Computed values

Q: What does PBEsol give for As substituting for Bi in BaBi2Al2O7 (R32) (1 in 8)?
A: The substitution energy E_sub is -0.73 eV.